First-principles data

Calculations on the band of the Si-O stretch of OH bonded to Si (the 3rd highest in wavenumber of 3 such; one mode per cell) at the reacting site before the step O-H* + O-SiMe2(NMe2)* → (O)2SiMe2* + HNMe2 (earlier: SiMe2(NMe2)2 binds at O-H and loses NMe2 as HNMe2) on amorphous SiO2 with 4.1 OH per nm² (1.5 nm² cell) with DFT (PBEsol) (remark: such values missed their lab check in r2SCAN+rVV10; one small patch, and a learned potential made the glass) yield a harmonic frequency of 909 cm^-1.